First-principles data

transition-state theory on optB88-vdW//r2SCAN+rVV10 predicts that the reaction [C5H14NSi]* + Hf(NMe2)4 → NMe2* + [C5H14NSi]Hf(NMe2)3* (Hf(NMe2)4 = tetrakis(dimethylamido)hafnium) at a full inhibitor layer of (dimethylamino)trimethylsilane (bound by SiMe3(NMe2) → SiC5H14N* + ½ H2; 2.0 per nm²) on bare W(110) surface (supercell area 1.48 nm², p<sub>gas</sub> = 10 Pa) (remark: not checked against measurements; the product can fall back, so it assumes a further step that takes 1 s; with estimated vibrations) has a common logarithm of the net per-site reaction rate in s⁻¹ at 150 °C, competition from other reactions ignored of -25.9, a common logarithm of the net per-site reaction rate in s⁻¹ at 250 °C, competition from other reactions ignored of -22.3 and a common logarithm of the net per-site reaction rate in s⁻¹ at 350 °C, competition from other reactions ignored of -20.0.

optB88-vdW//rev-vdW-DF2 gives surface-bound Mo(N(CH<sub>3</sub>)<sub>2</sub>) on molybdenum (110) (remark: the same calculation in rev-vdW-DF2 missed its lab check) a formation energy relative to Mo(s), CH<sub>4</sub>(g), NH<sub>3</sub>(g) and H<sub>2</sub>(g) of 1.63 eV.

LDA on r2SCAN+rVV10 geometries predicts that an unsupported (011) nanosheet comprising 8 cationic layers of m-ZrO<sub>2</sub> (P21/c) (NH groups replacing surface oxygen one for one, 1 per 38 Å² on each face) (remark: not checked against measurements) has a surface energy γ (mean of both faces, relative to the crystal and free NH3 and H2O at 0 K) of 2.13 J m⁻², a ΔE vs. bulk m-phase (P21/c) and free NH<sub>3</sub> and H<sub>2</sub>O at 0 K of 629.2 meV per cation and a reaction energy ΔE per replacement of O with NH on the pristine film, consuming NH<sub>3</sub> and releasing H<sub>2</sub>O (negative if favourable) of 1.034 eV.

harmonic transition-state theory on rev-vdW-DF2 gives the reaction RuCl* → Ru* + Cl* on Ru(0001) (remark: this method missed its lab check on barriers) a log10 k<sub>fwd</sub> (s⁻¹) at 200 °C of 7.8, a log10 k<sub>fwd</sub> (s⁻¹) at 300 °C of 8.6, a log10 k<sub>fwd</sub> (s⁻¹) at 400 °C of 9.1 and a log10 of the backward rate constant in site⁻¹ s⁻¹ at 300 °C and unit coverages of 8.0.